strained cells' levels (r2SCAN, without spin-orbit coupling) gives Cd<sub>4</sub>BeSe<sub>5</sub> (cadmium beryllium selenide) [I-4] a deformation potential constant for holes of 1.5 eV. r2SCAN+U predicts that Y<sub>2</sub>Cu<sub>2</sub>O<sub>5</sub> (yttrium copper oxide) [Pnma] has a theoretical minimum direct band gap of 1.32 eV. r2SCAN gives intermetallic RbAu<sub>5</sub> [P6/mmm] a shear modulus G of 27 GPa and a Young's modulus E of 74 GPa. r2SCAN predicts that MgBeBN [P-3m1] has a net magnetization of 0.00 Bohr magnetons per atom. r2SCAN+U predicts that Ag<sub>4</sub>Ni<sub>2</sub>TeO<sub>7</sub> [C2] has a maximum local magnetic moment of 1.68 μB, a μ_0M_s of 0.00 T, a Fermi-level spin polarization magnitude of 0.00 % and an energy gain of the FM state over the most stable alternative spin configuration of -4 meV per magnetic atom. r2SCAN predicts that HfWNi<sub>2</sub>B<sub>2</sub> (hafnium tungsten nickel boride) [Pmn2<sub>1</sub>] has a mass per unit volume of 12.69 g/cm^3, an E<sub>compound</sub> − E<sub>competing</sub> phases of 80 meV/atom, a cohesive energy of 6.55 eV per atom and a density of states at the Fermi level of 0.19 per eV per atom. r2SCAN+rVV10 gives CuRhTe (copper rhodium telluride) [Pnma] a net magnetization of 0.00 Bohr magnetons per atom. HSE06 gives LiMoO<sub>2</sub> (lithium molybdenum oxide) [P-1] a theoretical minimum direct band gap of 1.91 eV. r2SCAN gives the Li<sub>2</sub>Ga<sub>3</sub>N<sub>3</sub>H<sub>2</sub> (0001) surface [R3m] a specific surface energy of 0.79 J/m². r2SCAN predicts that LiNbN<sub>2</sub> (lithium niobium nitride) [I4<sub>1</sub>/amd] has an atomic volume of 10.0 Å³ per atom. r2SCAN gives intermetallic RaBa [Cmcm] a maximum local magnetic moment of 0.13 μB, a μ_0M_s of 0.00 T and a Fermi-level spin polarization magnitude of 0.00 %. r2SCAN predicts that the intermetallic VPd<sub>3</sub> (0001) surface [P6<sub>3</sub>/mmc] has a specific surface energy of 1.64 J/m².